First-principles data

Crystal, Space group, Method, Result
NiPt₆Sc, P4/mmm, DFT (r2SCAN), Sc 3d partial density of states at the Fermi level per eV per Sc atom 0.30; Ni 3d partial density of states at the Fermi level per eV per Ni atom 1.06; Pt 5d partial density of states at the Fermi level per eV per Pt atom 0.88
Cr₃VW, Cmcm, DFT (r2SCAN), V 3d partial density of states at the Fermi level per eV per V atom 0.45; W 5d partial density of states at the Fermi level per eV per W atom 0.29; Cr 3d partial density of states at the Fermi level per eV per Cr atom 0.26
Ca₆Fe₂Sn₇, C2/m, DFT (r2SCAN), Ca 3d partial density of states at the Fermi level per eV per Ca atom 0.19; Fe 3d partial density of states at the Fermi level per eV per Fe atom 0.82; Sn 5s partial density of states at the Fermi level per eV per Sn atom 0.019; Sn 5p partial density of states at the Fermi level per eV per Sn atom 0.21
B₈Cr₃Mn₃, Pmm2, DFT (r2SCAN), Cr 3d partial density of states at the Fermi level per eV per Cr atom 1.03; Mn 3d partial density of states at the Fermi level per eV per Mn atom 0.61; B 2p partial density of states at the Fermi level per eV per B atom 0.090
CCo₂GeSiY₂, Cm, DFT (r2SCAN), Y 4d partial density of states at the Fermi level per eV per Y atom 0.56; Co 3d partial density of states at the Fermi level per eV per Co atom 0.72; Ge 4s partial density of states at the Fermi level per eV per Ge atom 0.015; Ge 4p partial density of states at the Fermi level per eV per Ge atom 0.23; Si 3p partial density of states at the Fermi level per eV per Si atom 0.23; C 2p partial density of states at the Fermi level per eV per C atom 0.23
InPd₅, P6̄2m, DFT (r2SCAN), Pd 4d partial density of states at the Fermi level per eV per Pd atom 0.69; In 5s partial density of states at the Fermi level per eV per In atom 0.074; In 5p partial density of states at the Fermi level per eV per In atom 0.18
Ba₃Ga₄Mg, Pmmn, DFT (r2SCAN), Ba 5d partial density of states at the Fermi level per eV per Ba atom 0.54; Ga 4s partial density of states at the Fermi level per eV per Ga atom 0.018; Ga 4p partial density of states at the Fermi level per eV per Ga atom 0.27
IrNi₂Sb, P4/mmm, DFT (r2SCAN), Ni 3d partial density of states at the Fermi level per eV per Ni atom 0.64; Ir 5d partial density of states at the Fermi level per eV per Ir atom 0.43; Sb 5s partial density of states at the Fermi level per eV per Sb atom 0.010; Sb 5p partial density of states at the Fermi level per eV per Sb atom 0.15
Ba₃Si₅, Cmcm, DFT (r2SCAN), Ba 5d partial density of states at the Fermi level per eV per Ba atom 0.54; Si 3p partial density of states at the Fermi level per eV per Si atom 0.31
Ga₂La₂Mg, P4/mbm, DFT (r2SCAN), La 5d partial density of states at the Fermi level per eV per La atom 1.33; La 4f partial density of states at the Fermi level per eV per La atom 0.12; Ga 4s partial density of states at the Fermi level per eV per Ga atom 0.026; Ga 4p partial density of states at the Fermi level per eV per Ga atom 1.11
GaNiPdZn, F4̄3m, DFT (r2SCAN), Ni 3d partial density of states at the Fermi level per eV per Ni atom 0.68; Pd 4d partial density of states at the Fermi level per eV per Pd atom 0.26; Zn 3d partial density of states at the Fermi level per eV per Zn atom 0.011; Ga 4s partial density of states at the Fermi level per eV per Ga atom 0.065; Ga 4p partial density of states at the Fermi level per eV per Ga atom 0.44
Co₈Fe₃Ga₅, R3̄m, DFT (r2SCAN), Fe 3d partial density of states at the Fermi level per eV per Fe atom 0.12; Co 3d partial density of states at the Fermi level per eV per Co atom 0.39; Ga 4s partial density of states at the Fermi level per eV per Ga atom 0.031; Ga 4p partial density of states at the Fermi level per eV per Ga atom 0.18
As₃Sc₅, Pnma, DFT (r2SCAN), Sc 3d partial density of states at the Fermi level per eV per Sc atom 1.00; As 4s partial density of states at the Fermi level per eV per As atom 0.005; As 4p partial density of states at the Fermi level per eV per As atom 0.059
BaHfSe₃, P6₃/mmc, r²SCAN+rVV10, Ba 5d partial density of states at the Fermi level per eV per Ba atom 0.001; Hf 5d partial density of states at the Fermi level per eV per Hf atom 0.011; Se 4p partial density of states at the Fermi level per eV per Se atom 0.023
NbMnRu2, P4/mmm, DFT (r2SCAN), Nb 4d partial density of states at the Fermi level per eV per Nb atom 0.26; Mn 3d partial density of states at the Fermi level per eV per Mn atom 0.19; Ru 4d partial density of states at the Fermi level per eV per Ru atom 0.34
C₂Hf₈N₃, C2/m, DFT (r2SCAN), Hf 5d partial density of states at the Fermi level per eV per Hf atom 0.48; C 2p partial density of states at the Fermi level per eV per C atom 0.13; N 2p partial density of states at the Fermi level per eV per N atom 0.086